Calculated properties

Calculations on ScZrRh6 (P4/mmm) with DFT-r2SCAN yield a Rh–Rh nearest-neighbor distance of 2.75 Å, a shortest Sc–Rh distance of 2.76 Å and a shortest Zr–Rh distance of 2.77 Å.
With DFT-r2SCAN, we obtain for Bi$_{24}$O$_{41}$As$_2$ (#16) an E$_{hull}$ of 3 meV atom⁻¹, a cohesive energy (E$_{coh}$) of 3.97 eV per atom, a ρ of 8.87 g/cc and a ΔE$_f$ with SOC of -1.175 eV per atom.